Within r2SCAN+rVV10, amorphous Al0.62Ba0.2Si0.18O0.841N0.433 (remark: a learned potential made the glass; this method failed its lab check; its conductivities tend to be low) is found to have an Allen-Feldman thermal conductivity at 300 K of 0.868 W/m·K and a thermal diffusivity coefficient at 300 K of 0.425 mm²/s.
Within r2SCAN+rVV10, amorphous 51.5Bi2O3·48.5PbO (remark: a learned potential made the glass; the cells have voids; this method failed its lab check; its conductivities tend to be low) is found to have an Allen-Feldman thermal conductivity at 300 K of 0.370 W/m·K and a thermal diffusivity coefficient at 300 K of 0.211 mm²/s.
amorphous 72ZrO2·28ZnO was studied in r2SCAN+rVV10 (remark: a learned potential made the glass), where its minimum thermal conductivity at 300 K (Cahill-Pohl model) equals 1.0 W/m·K, its Cahill–Pohl κ_min(T → ∞) equals 1.2 W/m·K, its longitudinal sound velocity vl equals 5.80 km/s and its S-wave velocity equals 2.93 km/s.
Within r2SCAN+rVV10, amorphous 58TiO2·13.6Ta2O5·28.4TeO2 (remark: a learned potential made the glass; this method failed its lab check; its conductivities tend to be low) is found to have a thermal conductivity (Allen-Feldman, 600 K) of 0.962 W/m·K.
A F interstitial in amorphous Zr18.18Al18.18O63.64 (at.%) (site-averaged) was studied in r²SCAN (remark: the same calculation in HSE06 failed its lab check; a learned potential made the glass), where its acceptor ionization energy (0/−) equals 0.34 eV.
amorphous 36.1Nb2O5·36.7BaO·27.2SiO2 was studied in r²SCAN (remark: a learned potential made the glass), where its εs equals 14.756.
amorphous (In2O3)0.379(SnO2)0.621 was studied in r2SCAN+rVV10 (remark: a learned potential made the glass), where its high-frequency relative permittivity (ε∞) equals 4.35 and its ε(0) equals 16.3.
amorphous Hf0.83Lu0.17O0.766N0.766 was studied in r2SCAN+rVV10 (remark: a learned potential made the glass; this method failed its lab check; its conductivities tend to be low), where its thermal conductivity (Allen-Feldman, 100 K) equals 0.423 W/m·K, its thermal conductivity (Allen-Feldman, 150 K) equals 0.563 W/m·K, its thermal conductivity (Allen-Feldman, 200 K) equals 0.671 W/m·K, its thermal conductivity (Allen-Feldman, 250 K) equals 0.752 W/m·K, its thermal conductivity (Allen-Feldman, 400 K) equals 0.884 W/m·K and its thermal conductivity (Allen-Feldman, 500 K) equals 0.926 W/m·K.